1. Y3MgCa2Te3Se3 in Cm, no. 8: PBEsol bulk elastic modulus 59 GPa
2. Ga2InBAs4 in Pmm2, no. 25: r2SCAN+SOC orientationally averaged effective hole mass (harmonic average) 0.085 m_0